Within r2SCAN + spin-orbit coupling, C3HAg2N3O3 [C2/c] is found to have a VB spin splitting of 0.00 meV, a valence-band spin-splitting coefficient α of 0.00 eV Å, a conduction-band spin splitting of 0.00 meV and a spin-splitting parameter α of the conduction band of 0.00 eV Å.

Within r2SCAN+U, Mg₆NiCoO₈ [P4/mmm] is found to have an E_above_hull of 5 meV/atom and a density of 4.36 g/cm3.

Sn(PO₄)F [Pnma] was studied in r2SCAN meta-GGA, where its elastic stiffness constant C44 equals 18.0 GPa, its elastic stiffness constant C55 equals 42.7 GPa and its elastic stiffness constant C66 equals 33.7 GPa.

CaCd2 [P63/mmc] was studied in r2SCAN meta-GGA, where its unscreened intraband plasma energy equals 4.31 eV, its lowest principal unscreened plasma frequency equals 4.20 eV, its lowest plasmon frequency equals 8.88 eV, its localised surface plasmon Q factor (−ε_1/ε_2) for 633 nm light equals 0.79, its solar absorptivity of the opaque material equals 28 % and its luminous transmittance of a 10 nm thick film equals 30 %.